Computed values

crystal; space group; method; ΔE_mix vs. P4/mmm ScTiPd6 and P4/mmm ScTiNi6 [meV/atom]
ScTiNi2Pd4; P-4m2, No. 115; MACE-MPA-0 (machine-learned potential); 35.33
ScTiNi5Pd; P4/mmm, No. 123; MACE-MPA-0 (machine-learned potential); 48.27